Simulation summary

DFT (r2SCAN) run on monoclinic Hf1 N3 Zr2 in Cm, ε_[001] = +2.4%, uniaxial finished: longest distance from N to its first shell of neighbours = 2.365 Å, mean transverse strain = -0.638 %
DFT (r2SCAN) run on triclinic Ca4 Hf1 N4 in P1̄, +2% (100) biaxial strain finished: longest distance from N to its first shell of neighbours = 2.087 Å, strain normal to the (100) plane = -1.593 %
rVV10 run on orthorhombic Al1 B3 N4 in Amm2, at 2 GPa finished: longest distance from N to its first shell of neighbours = 1.666 Å, change in volume = -4.718 %
DFT (LDA) run on WMoN2 in Pmm2, +1% biaxial strain in the (010) plane finished: longest distance from N to its first shell of neighbours = 2.202 Å, strain normal to the (010) plane = -0.692 %
DFT (PBE) run on monoclinic Ge1 Hf1 N8 Si3 Sn1 in Pm, at 1.5 GPa finished: longest distance from N to its first shell of neighbours = 2.065 Å, change in volume = -1.111 %
DFT (r2SCAN) run on monoclinic Mo3 N4 Ti1 in P2/m, -0.8% (100) biaxial strain finished: longest distance from N to its first shell of neighbours = 2.191 Å, strain normal to the (100) plane = 0.596 %
DFT (PBEsol) run on monoclinic F3 Mo1 N3 W1 in Cm, +1.2% (100) biaxial strain finished: longest distance from N to its first shell of neighbours = 1.852 Å, strain normal to the (100) plane = -0.218 %
DFT (r2SCAN) run on monoclinic Co2 Cr1 Fe1 N4 in Cm, -0.5% (001) biaxial strain finished: longest distance from N to its first shell of neighbours = 1.882 Å, strain normal to the (001) plane = 0.678 %
DFT (PBEsol) run on monoclinic Ge1 N8 Si4 Sn1 in Pm, ε_[001] = +1.5%, uniaxial finished: longest distance from N to its first shell of neighbours = 2.003 Å, mean transverse strain = -0.367 %
DFT (PBEsol) run on monoclinic La8 N4 S3 Se3 in Pm, -1.5% (001) biaxial strain finished: longest distance from N to its first shell of neighbours = 2.407 Å, strain normal to the (001) plane = 1.240 %
DFT (PBE) run on orthorhombic Al1 Hf3 N1 in Cmcm, +0.75% (001) biaxial strain finished: longest distance from N to its first shell of neighbours = 2.266 Å, strain normal to the (001) plane = -0.537 %
DFT (PBEsol) run on orthorhombic N2 Nb1 Ta1 in Pmm2, at 6 GPa finished: longest distance from N to its first shell of neighbours = 2.220 Å, change in volume = -1.647 %
DFT (PBEsol) run on Sc5AlN6 in C2/m, -1.5% biaxial strain in the (001) plane finished: longest distance from N to its first shell of neighbours = 2.255 Å, strain normal to the (001) plane = 0.968 %
DFT (LDA) run on orthorhombic MgGeN₂ in Pna2₁, +1% (100) biaxial strain finished: longest distance from N to its first shell of neighbours = 2.100 Å, strain normal to the (100) plane = -0.750 %
rev-vdW-DF2 run on BN in Fmm2, -2.4% biaxial strain in the (010) plane finished: longest distance from N to its first shell of neighbours = 1.415 Å, strain normal to the (010) plane = -0.251 %
DFT (LDA) run on monoclinic In1 N2 Sc1 in C2/m, +0.75% (001) biaxial strain finished: longest distance from N to its first shell of neighbours = 2.324 Å, strain normal to the (001) plane = -0.476 %
rev-vdW-DF2 run on orthorhombic B7 In1 N8 in Amm2, at 4 GPa finished: longest distance from N to its first shell of neighbours = 1.565 Å, change in volume = -8.149 %
DFT (PBE) run on monoclinic N6 Nb1 Ta5 in Cm, ε_[010] = -3%, uniaxial finished: longest distance from N to its first shell of neighbours = 2.168 Å, mean transverse strain = 0.699 %
DFT (PBEsol) run on orthorhombic Al1 N5 Sc4 in Immm, +0.8% (010) biaxial strain finished: longest distance from N to its first shell of neighbours = 2.262 Å, strain normal to the (010) plane = -0.462 %
DFT (PBEsol) run on monoclinic Al1 In2 N6 Sc3 in C2/m, -2.4% (001) biaxial strain finished: longest distance from N to its first shell of neighbours = 2.323 Å, strain normal to the (001) plane = 1.802 %
DFT (PBE) run on monoclinic Al1 Ga5 N5 P1 in Cm, ε_[010] = +1%, uniaxial finished: longest distance from N to its first shell of neighbours = 2.091 Å, mean transverse strain = -0.241 %
DFT (PBEsol) run on orthorhombic Ge1 N2 Sn1 in Ima2 finished: longest distance from N to its first shell of neighbours = 1.900 Å
DFT (PBEsol) run on orthorhombic Hf1 N3 Ti1 Zr1 in Imm2, ε_[100] = -0.75%, uniaxial finished: longest distance from N to its first shell of neighbours = 2.280 Å, mean transverse strain = 0.201 %
DFT (PBEsol) run on monoclinic Ge1 N2 O1 Si1 in Cm, +2% (001) biaxial strain finished: longest distance from N to its first shell of neighbours = 1.841 Å, strain normal to the (001) plane = -0.598 %